AlCu in P4/mmm; PET-OMAD-S (machine-learned potential) (remark: doubtful: the cell and its end members may not have kept one structure); mixing energy relative to Cu and Al in the Fm-3m structure: -175.1 meV per atom